Computed values

Calculations on half-Heusler SnAuMg (110) with r2SCAN yield a work function φ of 4.4 eV.

With r2SCAN, we obtain for RuCoSiP [Pmn21] a V/N of 12 Å³ per atom.